Computed values

Compound, Symmetry, Case, Theory, Minimum optical phonon frequency ω_min at the Γ point (imaginary modes negative) [cm-1], Direction-averaged optical dielectric constant, Mean long-wavelength refractive index
Y6MoO12, "R-3, no. 148", uniaxial strain ∥ [11-20]: +1.5%, r2SCAN, 106.7, 4.455, 2.111